DFT results

Si(100)-(2×1), with one H on each dimer atom, carrying the product of Ru(PhEt)(Et-chd) → Ru(PhEt)* + Et-chd, reaction RuH(PhEt)* + H2 → RuH2(PhEt·H)*, 1.18 nm² cell by optB88-vdW//r2SCAN+rVV10 (remark: not checked against measurements; a lower path may exist; the precursor's own reaction is doubtful) => activation barrier (from the adsorbed state) 1.33 eV, transition-state energy (relative to the separated reactants) 1.22 eV
Si0.5Ge0.5(100)-(2×1), with one H on each dimer atom, reaction Si-H* + MoF6 → Si-MoF5* + HF, 1.22 nm² cell by rev-vdW-DF2//r2SCAN+rVV10 (remark: r2SCAN+rVV10 missed its lab check on barriers; a higher saddle may lie on the way; a structure isn't fully relaxed; an electron probably moves on adsorption; one random arrangement of the alloy) => activation barrier (from the adsorbed state) 1.28 eV
bare TiN(100) slab, reaction Ru(EtCp)(NC4H4) → Ru(EtCp)* + NC4H4* (Ru(EtCp)(NC4H4) = (ethylcyclopentadienyl)(pyrrolyl)ruthenium), 1.16 nm² cell by r2SCAN+rVV10 (remark: this method missed its lab check on barriers; a higher saddle may lie on the way; a lower, reacted state exists; an approximate top, which may be no true saddle) => activation barrier (from the adsorbed state) 1.11 eV
a-HfO2 with a surface OH coverage of 6.7 per nm², reaction O-H* + SiCl4 → O-SiCl3* + HCl, 1.19 nm² cell by ωB97M-V//r2SCAN+rVV10 (remark: r2SCAN+rVV10 missed its lab check on barriers; a lower path may exist; an adduct forms first, over the path's highest saddle; one patch of a glass that a learned potential made; the saddle may be that of another motion) => activation barrier (from the adsorbed state) 0.83 eV, transition-state energy (relative to the separated reactants, after an earlier step) -0.70 eV, transition-state energy of an earlier step on adsorption (relative to the separated reactants) -0.18 eV
bare Ru(0001) slab, reaction C2H5S* → C2H5* + S* at a full inhibitor layer of diethyl disulfide (bound by Et2S2 → 2 C2H5S*; 2.5 per nm²), 1.57 nm² cell by r2SCAN+rVV10 (remark: this method missed its lab check on layers' densities and losses) => activation barrier 0.58 eV
amorphous TiO2 with 4.1 OH per nm², carrying the product of O-H* + Ru(acac)3 → O-Ru(acac)2* + Hacac, reaction Ru(acac)2* + H2 → RuH(acac)* + Hacac, 1.46 nm² cell by r2SCAN+rVV10 (remark: not checked against measurements; one patch of a glass that a learned potential made; the precursor's own reaction is doubtful; the saddle covers only part of the step) => activation barrier (from the adsorbed state) 1.46 eV, transition-state energy (relative to the separated reactants) 1.32 eV
methylated amorphous SiO2 (a model of SiOCH), with 2.8 Si-CH3 and 1.4 OH per nm², carrying the product of O-H* + MoCp2H2 → O-MoH2(C5H5)* + CpH, reaction MoH2(C5H5)* + H2 → MoH3(C5H5)* + H* (with that H on an atom that held the fragment), 1.45 nm² cell by optB88-vdW//r2SCAN+rVV10 (remark: not checked against measurements; one patch of a glass that a learned potential made; the slab may have a lower form) => activation barrier (from the adsorbed state) 1.53 eV, transition-state energy (relative to the separated reactants) 1.29 eV, reaction energy (from the separated reactants to the adsorbed products) 1.21 eV
O-precovered W(110) (θ = 0.5 ML, threefold hollows, 2×1 structure), reaction Ru(EtCp)2 → Ru(EtCp)* + EtCp* (Ru(EtCp)2 = bis(ethylcyclopentadienyl)ruthenium), 1.13 nm² cell by rev-vdW-DF2//r2SCAN+rVV10 (remark: r2SCAN+rVV10 missed its lab check on barriers; the saddle covers only part of the step) => activation barrier (from the adsorbed state) 1.29 eV, transition-state energy (relative to the separated reactants) 0.44 eV